First-principles data

gas-phase reaction CrCl4 → CrCl3 + Cl | PBE0-D3(BJ) | reactant Cr-Cl distance to the leaving group: 2.097 Å | Σ(Wiberg-Mayer bond orders) to the leaving ligand: 0.98 | relaxed force constant of the cleaved bond, before cleavage: 280 N/m | total Bader charge of the departing ligand in the reactant complex: -0.43 e | bond snapping energy (electronic, unrelaxed fragments): 260 kJ/mol